DFT results

Crystal; Symmetry; System; Method; Remark; Result
Bi1 O2 Y2; I4/mmm; Hf_Y, Hf doping level: 10%; r2SCAN meta-GGA; -; density of states N(E) averaged over approximately EF ± 0.4 eV 0.126 states/eV per atom
Pt5P2; C2/c; Ni substituting for Pt (site 3 of 3), 10% Ni; DFT-LDA; -; density of states N(E) averaged over approximately EF ± 0.4 eV 0.466 states/eV per atom
Pd2 Ti1; I4/mmm; Au_Pd, substitution level 1/18; r2SCAN meta-GGA; -; density of states N(E) averaged over approximately EF ± 0.4 eV 0.574 states/eV per atom
TiAl3; I4/mmm; Cd substituting for Ti (site 2 of 2), 12.5% Cd; AM05; -; density of states N(E) averaged over approximately EF ± 0.4 eV 0.369 states/eV per atom
CuAl2-type FeGe2; -; Sb_Fe, substitution level 1/8; r2SCAN meta-GGA; -; "density of states N(E) averaged over approximately EF ± 0.4 eV 0.433 states/eV per atom; electron spin polarization in an energy window around EF -1.10 %; M_tot per cell 13.69 μ_B; highest spin moment of any atom 2.506 μ_B"
ordered Hf0.5Ti4.5Ge3; P312; neutral v_Ti (site 4 of 4), 32-atom host supercell; HSE06 hybrid DFT; -; density of states N(E) averaged over approximately EF ± 0.4 eV 0.444 states/eV per atom
Ga4 Mg2 Zn3; Fmmm; -; BEEF-vdW; -; density of states N(E) averaged over approximately EF ± 0.4 eV 0.341 states/eV per atom
δ-WN; -; Re_W, substitution level 1/18; HSE06 hybrid DFT; -; density of states N(E) averaged over approximately EF ± 0.4 eV 0.334 states/eV per atom
B1 I12 Zr6; R-3; Pb_Zr, substitution level 1/12; HISS; doubtful: the average over energy may be far from the value at the Fermi level itself, and can even change the other way; density of states N(E) averaged over approximately EF ± 0.4 eV 0.019 states/eV per atom
Au3 Nb1; P4/mmm; -; r²SCAN+SOC; -; density of states N(E) averaged over approximately EF ± 0.4 eV 0.530 states/eV per atom
S2 Ta1; R-3m; O_S (site 1 of 2), substitution level 1/16; mBEEF; -; density of states N(E) averaged over approximately EF ± 0.4 eV 0.449 states/eV per atom
P1 Sn3 Zr5; P6_3/mcm; -; r2SCAN meta-GGA; -; density of states N(E) averaged over approximately EF ± 0.4 eV 0.489 states/eV per atom